First-principles data

r2SCAN+rVV10 gives a surface Hf atom (bonded to 6 O, and to N of the adsorbate; 1.8 Å below the adsorbate-free surface's top heavy atom; one of 2 alike) beside the adsorbed product of the step O-Hf(NMe2)3* + O → O-Hf(NMe2)2(NMeCH2)* + OH (earlier: Hf(NMe2)4 binds at O-H and loses NMe2 as HNMe2) on hydroxylated m-HfO2(-111) with terminal and bridging OH coverages of 2.3 and 2.3 nm⁻² (coverage 0.76 per nm²) (remark: the product may have lower forms) a shortest bond length Hf-O of 2.06 Å, a longest bond length Hf-O of 2.27 Å and a bond length Hf-N (to the adsorbate) of 2.39 Å.